Computed values

Calculations on YTlNa2Cl6 [R-3, rhombohedral] with r2SCAN+rVV10 yield an electric field gradient Vzz at Y of -1.99 ×10²¹ V/m², an asymmetry parameter η of the Y EFG tensor of 0.00, an electric field gradient Vzz at Cl of 3.94 ×10²¹ V/m², an asymmetry parameter η of the Cl EFG tensor of 0.32, a magnitude of the Cl quadrupole coupling constant of 7.78 MHz and a maximum chlorine nuclear quadrupole resonance (NQR) frequency of 3.96 MHz.
Calculations on Ir9RhV2 [P4/mmm, tetragonal] with r²SCAN yield an electric field gradient Vzz at V of -0.47 ×10²¹ V/m², an asymmetry parameter η of the V EFG tensor of 0.00, a magnitude of the V quadrupole coupling constant of 0.589 MHz and a maximum vanadium nuclear quadrupole resonance (NQR) frequency of 0.126 MHz.